Relaxed structures from a DFT study of MoNF adsorbed on Mo/N-terminated β-Mo2N(001)

They can include metastable forms and reference structures, such as a clean host or a free molecule. Learned potentials proposed many of the starting structures, and made any amorphous part.

A slab (FMo73N37), relaxed in rev-vdW-DF2 with the first 72 atoms held:
111
Lattice="12.0037 0 0 -3.0009 9.0027 0 0 0 27.5" pbc="T T F"
Mo 1.511 1.5 6
Mo 7.512 1.5 6
Mo -1.49 4.501 6
Mo 4.511 4.501 6
Mo 1.51 7.502 6
Mo 7.512 7.502 6
N 0.01 0 6.094
N 6.012 0 6.094
N 3.011 3.001 6.094
N 9.013 3.001 6.094
N 0.01 6.002 6.094
N 6.012 6.002 6.094
Mo 4.511 1.5 6.189
Mo 10.513 1.5 6.189
Mo 1.511 4.501 6.189
Mo 7.512 4.501 6.189
Mo -1.49 7.502 6.189
Mo 4.511 7.502 6.189
Mo 3.011 0 7.997
Mo 9.013 0 7.997
Mo 0.01 3.001 7.997
Mo 6.012 3.001 7.997
Mo 3.011 6.002 7.997
Mo 9.013 6.002 7.997
N 1.511 1.5 8.091
N 7.512 1.5 8.091
N -1.49 4.501 8.091
N 4.511 4.501 8.091
N 1.51 7.502 8.091
N 7.512 7.502 8.091
Mo 0.01 0 8.185
Mo 6.012 0 8.185
Mo 3.011 3.001 8.185
Mo 9.013 3.001 8.185
Mo 0.01 6.002 8.185
Mo 6.012 6.002 8.185
Mo 4.511 1.5 9.993
Mo 10.513 1.5 9.993
Mo 1.511 4.501 9.993
Mo 7.512 4.501 9.993
Mo -1.49 7.502 9.993
Mo 4.511 7.502 9.993
N 3.011 0 10.088
N 9.013 0 10.088
N 0.01 3.001 10.088
N 6.012 3.001 10.088
N 3.011 6.002 10.088
N 9.013 6.002 10.088
Mo 1.511 1.5 10.182
Mo 7.512 1.5 10.182
Mo -1.49 4.501 10.182
Mo 4.511 4.501 10.182
Mo 1.51 7.502 10.182
Mo 7.512 7.502 10.182
Mo 0.01 0 11.99
Mo 6.012 0 11.99
Mo 3.011 3.001 11.99
Mo 9.013 3.001 11.99
Mo 0.01 6.002 11.99
Mo 6.012 6.002 11.99
N 4.511 1.5 12.084
N 10.513 1.5 12.084
N 1.511 4.501 12.084
N 7.512 4.501 12.084
N -1.49 7.502 12.084
N 4.511 7.502 12.084
Mo 3.011 0 12.178
Mo 9.013 0 12.178
Mo 0.01 3.001 12.178
Mo 6.012 3.001 12.178
Mo 3.011 6.002 12.178
Mo 9.013 6.002 12.178
N 0.015 6 14.043
N 6.012 5.983 14.026
N 6.004 0.003 14.088
Mo 7.476 1.494 14.139
N 2.998 3.007 14.062
N 9.034 2.988 14.056
Mo 1.52 7.493 14.085
Mo 7.508 7.476 14.142
N -2.995 8.993 14.053
Mo 1.487 1.522 14.162
Mo 10.583 1.552 14.231
Mo -1.477 4.505 14.165
Mo 4.494 4.537 14.157
Mo 7.528 4.474 14.242
Mo 4.5 7.473 14.237
Mo 4.521 1.51 14.259
Mo 1.471 4.468 14.254
Mo -1.491 7.501 14.256
Mo 0.064 0.004 16.047
Mo 2.985 0.024 15.958
Mo 9.031 0 16.001
Mo 0.011 3.008 15.991
Mo 6.004 2.977 15.992
Mo 9.004 3.007 16.044
Mo -0.047 5.959 16.042
Mo 9.011 6.002 15.986
Mo 3.028 2.993 16.052
Mo 5.984 5.928 16.095
Mo 3.064 6.135 16.131
N 1.369 7.528 16.145
Mo 3.164 8.939 16.161
N 7.515 1.573 16.312
N 4.493 4.449 16.325
N 7.589 7.488 16.275
N 1.498 1.538 16.353
N 10.494 4.47 16.354
N 3.397 7.524 17.651
Mo 5.219 7.576 17.872
F 6.151 7.684 19.512
